Within HSE06, the aluminum–lithium complex (AlGa–LiGa) in gallium mononitride (charge -1, spin 1/2, about C1 symmetry, nucleus: Li with 3 N at 1.96 to 1.98 Å, part of the defect, 2.45 Å from the atom with the most spin) is found to have a ⁷Li principal hyperfine coupling constant of smallest magnitude of -1.49 MHz, an intermediate-magnitude principal value of the ⁷Li hyperfine tensor of -8.84 MHz and a largest-magnitude principal value of the ⁷Li hyperfine tensor of -8.87 MHz.